wurtzite ZnO in P6₃mc; DFT (PBEsol); G_VRH: 40.81 GPa; isotropic Young's modulus in the Voigt–Reuss–Hill (VRH) scheme: 112.0 GPa; elastic modulus C11: 204.2 GPa; elastic modulus C12: 124.0 GPa; elastic modulus C13: 109.1 GPa [lab value: shear modulus = 45 GPa (hexagonal, polycrystal, 293 K), Young's modulus = 126 GPa (wurtzite, Voigt average from measured single-crystal stiffnesses), C11 = 209 GPa (zincite, single crystal, 298 K), C12 = 120 GPa (zincite, single crystal, 298 K), C13 = 105.1 GPa (zincite, single crystal, 298 K)]
KFeHf₂O₆ in Pmmm; DFT (PBEsol); density: 6.512 g/cm^3; average nearest-neighbour interatomic distance: 2.031 Å; unit-cell edge length a: 4.014 Å; length of lattice vector b: 4.037 Å; c: 8.622 Å; average of the 12 shortest interatomic distances from the Fe site: 2.882 Å
cuprostibite (Cu₂Sb), -1% [110] uniaxial strain; PET-OMAD-S (machine-learned potential); E_strain: 0.420 meV atom⁻¹; uniaxial stress σ (positive in tension): -0.876 GPa
Al₃As₂Sb in I4̄m2; GW (G₀W₀@PBE); calculated bandgap energy: 1.78 eV
MgI₂, freestanding sheet, in-plane uniaxial ε = -1.6%, ⊥ shortest lattice translation; MACE-MPA-0 (machine-learned potential); lowest zone-centre optic mode frequency (negative when imaginary): 58.77 cm^-1
Ga₂AlAs₃ in I4̄m2, +2% equibiaxial strain in (001); DFT (PBEsol); calculated bandgap energy: 0.32 eV
MgCd₄ZnTe₆ in Cm, -0.5% equibiaxial strain in (001); r2SCAN meta-GGA; longest Zn–neighbour distance in the first coordination sphere: 2.703 Å
SrBaZr2O6 in P4/mmm, +1.5% uniaxial strain along [100], other dimensions held; rigid-ion Morse (force field); E_strain: 3.707 meV atom⁻¹; uniaxial stress σ (positive in tension): 5.258 GPa
SiGe in Pmma, -3% equibiaxial strain in (010); DFT (PBE); V/N: 21.1 Å³/atom
Cs₂AuCoF₆ in Fm3̄m, lattice parameters set to Cs₂AgCoF₆ values; TPSS; total magnetic moment per atom: 0.27 μB/atom
SrSnBi₂ in I4/mmm, +1.6% [110] uniaxial strain; r2SCAN meta-GGA; electronic density of states near the Fermi level (within about 0.2 eV): 0.550 states/eV per atom; E_strain: 1.360 meV atom⁻¹; uniaxial stress σ (positive in tension): 0.639 GPa
Mo₃InTe₃ in P6₃/m, uniaxial ε_[112̄0] = +2%, ε⊥ = 0; DFT (PBE); E_strain: 1.126 meV atom⁻¹; uniaxial stress σ (positive in tension): 0.650 GPa
Zn2SiGeN4 in Pc, -2% biaxial strain in the (001) plane; DFT (PBEsol); calculated minimum direct energy gap: 2.887 eV
Cu₃TaSe₄ in P4̄3m; DFT (PBE) (remark: without LO-TO splitting); maximum zone-center phonon frequency (no LO-TO splitting): 266 cm^-1
Pd₄GeSi in Pmn2₁, lattice parameters set to Ni₄GeSi values; LAK; electronic density of states near the Fermi level (within about 0.4 eV): 0.230 states/eV per atom
ScAlN2 in R-3m; DFT (PBE); elastic modulus C33: 505.9 GPa; elastic modulus C44: 144.3 GPa